## YScInN3 in Cmcm, #63
LAK results
remark: doubtful: it includes the strain energy of another functional's geometry
relative energy vs. I4mm ordering: -4.304 meV atom⁻¹